Calculated properties

DFT (r2SCAN) run on Sr₉Lu₃ScGa₂O₁₈ in P3̄c1 finished: ρ = 6.28 g/cc, energy relative to the most stable decomposition products = 50 meV/atom, cohesive energy = 5.84 eV/atom
DFT (r2SCAN) run on InSi₁₈As₆ in C2/m finished: average volume per atom = 23.3 Å^3/atom
a learned potential, in random cells that it relaxed and DFT didn't run on LuNi₃Rh₃As₄ in P6̄m2, pair: Ni Rh finished: chemical ordering energy from an ML potential on its own optimized structures, without DFT reoptimization = 23 meV/atom
DFT (r2SCAN) run on Ca₃Sc₂Sn₃ in P6₃/mcm, (101̄0) slab finished: workfunction = 3.04 eV
DFT (r2SCAN) run on Mn3CoAs3 in Pnma, (110) surface finished: surface energy per unit area = 0.76 J m⁻²
DFT (r2SCAN) run on t-aluminium fluoride finished: shear modulus G = 78 GPa, tensile modulus = 191 GPa
band alignment in G0W0 (on r²SCAN's bands) run on FrLi3Al8Sb4Te8 in I-4m2, (001) surface finished: G0W0 ionization potential = 2.63 eV, one-shot GW electron affinity at the most stable facet = 0.32 eV
DFT (r2SCAN) run on LiPr₂Ni₂ in Cmmm (remark: 4f moments left out; the magnetic order is undecided) finished: net magnetization = 0.06 μB per atom
DFT (r2SCAN) run on Li₂MgHf₂N₄ in Pm finished: ρ = 7.56 g/cc, energy relative to the most stable decomposition products = 76 meV/atom, cohesive energy = 5.53 eV/atom
DFT (r2SCAN) run on PdTi₂AsTe₂ in R3̄m (remark: the magnetic order is undecided) finished: net magnetization = 0.00 μB per atom
r²SCAN+U run on VAs₂O₅ in C2/c finished: theoretical band gap = 2.74 eV
DFT (r2SCAN) run on WRe3C2 in Pmn21 finished: net magnetization = 0.00 μB per atom
r²SCAN+rVV10 run on PbZn₃₁Te₃₂ in Pm finished: formation energy = -0.51 eV/atom
r²SCAN+rVV10 run on Tl₄Y₇UCl₂₈ in P1, neutral missing Cl atom finished: total magnetic moment change ΔM upon vacancy formation = -7 μB
DFT (r2SCAN) run on K₃Na₃LiAl₃Ge₂O₁₂ in P1, (011̄) slab finished: surface energy per unit area = 0.88 J m⁻²
DFT (r2SCAN) run on CaHfN₂ in P4/nmm finished: formation energy = -1.63 eV/atom
DFT (r2SCAN) run on Ta₇Tl₂C₆ in P3̄m1 finished: ρ = 14.48 g/cc, cohesive energy = 7.55 eV/atom, Fermi-level density of states = 0.264 per eV per atom
the study of a defect (r²SCAN, along one configuration coordinate) run on B1 zinc(II) oxide, substitutional N impurity at the O site finished: Huang-Rhys factor of the defect = 11.3, room-temperature spectral width of the acceptor emission = 0.40 eV
HSE06+D3 run on NaAgF₄ in Cmc2₁ finished: formation energy = -1.65 eV/atom
DFT-PBEsol run on Zr₂Ir₃AlGe in R3m finished: theoretical band gap = 0.58 eV
DFT (r2SCAN) run on wolframite-type scandium niobate finished: net magnetization = 0.00 μB per atom
hybrid DFT (HSE06) run on Mg2ZnO3 in Cmcm finished: formation energy = -2.34 eV/atom
DFT (r2SCAN) run on CuAu₅In in P2₁/m finished: average volume per atom = 17.2 Å^3/atom
DFT (r2SCAN) run on PrCoGe₂ in Cmcm, (131) slab finished: workfunction = 3.85 eV